* rhombohedral MgZr2 [R-3m, no. 166], after r2SCAN structural relaxation: hybrid DFT (HSE06) ballistic conductance per unit area across the (0001) plane 0.144 ×10¹⁵ S/m², ballistic conductance per unit area across the (10-10) plane 0.435 ×10¹⁵ S/m², ballistic conductance per unit area across the (11-20) plane 0.443 ×10¹⁵ S/m², ballistic conductance per unit area across the (10-11) plane 0.432 ×10¹⁵ S/m²
* Si(100)(2×1) with H–Si–Si–H dimers after taking up 1.7 × 10¹⁴ HF/cm², recoil ejection of F from the surface, F atom 0.13 Å below the topmost atom, with 1 F-Si bond to the surface, recoil along the outward surface normal, 1.18 nm² cell, 0 K: DFT (r2SCAN) (remark: Bader's method divides the host's own bonds unreliably) pre-recoil average Bader net charge of the silicon atoms bonded to it 1.41 e